Simulation summary

Crystal  Symmetry  System  Functional  Remark  Smallest-magnitude principal value of the ¹³⁹La hyperfine tensor [MHz]  Lanthanum-139 principal hyperfine constant A2 (second largest in magnitude) [MHz]  ¹³⁹La A-tensor principal component (largest in magnitude) [MHz]
hexagonal La2O3  P-3m1  Hf on La's site next to interstitial H, charge -1, spin 1/2, about Cs symmetry, nucleus: La with 7 O at 2.33 to 2.76 Å, 4.07 Å from the atom with the most spin, mean of 2 alike  hybrid DFT (HSE06)  hardly checked against measurements for such a metal; a lower, rearranged state exists; the cell is far too small for this state; the orbital term is left out, and may be large; the isotropic part lacks core polarization  11.4  11.8  12.4